Computed values

r²SCAN+rVV10 gives sodalite-type Ca4Al6O13(100)/orthorhombic Ba2PdF6(100) a work of separation of 1.48 J m-2, a minimum atom–atom distance between film and substrate of 1.76 angstrom and a dipole potential step across the interface of 0.17 eV. r²SCAN with HSE06 band edges predicts that a TaSi2 contact to AlP(110) (remark: this method failed a lab check: a barrier's change between two contacts on one III–V crystal; this method failed a lab check: a barrier's change between two nitrides or other such compounds on Si or Ge) has an n-SBH of 0.66 eV and a p-SBH of 1.60 eV. r²SCAN+rVV10 with HSE06 band edges predicts that monolayer GaTe on Bi(0001) (remark: this method failed a lab check: a barrier's change between two contacts, against spectra) has an n-SBH of 0.475 eV and a p-SBH of 1.648 eV. r2SCAN predicts that S substituting for Si at the C49-TiSi2(131)/Si(111) interface (0.65×10¹⁴/cm²) (remark: an idealized interface; this method failed its lab check) has a dopant segregation energy (interface minus Si bulk) of -2.31 eV, an interface segregation energy relative to bulk C49-TiSi2 of -1.69 eV and a change in n-type Schottky barrier height (doped − undoped) of 0.02 eV. r²SCAN+rVV10 predicts that trigonal La2O3(0001)/fcc Rh(111) (remark: this method missed its lab check) has a static εzz of the film (z along the normal) of 25.1. HSE06+SOC gives the interface of AlAs1−xSbx (x = 0.625) with GaSb, pseudomorphic on GaSb(001) a barrier height for electrons going from AlAs0.375Sb0.625 to GaSb of -0.179 eV, a barrier height for holes going from AlAs0.375Sb0.625 to GaSb of -0.558 eV, a calculated energy gap of AlAs0.375Sb0.625 of 1.326 eV and a calculated energy gap of GaSb of 0.589 eV. r²SCAN+rVV10 predicts that α-Ti2Se(100)/rhombohedral BaTiF6(10-10) (remark: this method failed a lab check: work of separation) has a work of separation of 0.96 J m-2. r²SCAN+rVV10 with HSE06 band edges predicts that an orthorhombic NiGe(011)/monoclinic HfO2(10-1) stack (remark: this method failed a lab check: a barrier's change between two metals on one substrate) has an n-SBH of 2.00 eV and a p-SBH of 3.66 eV.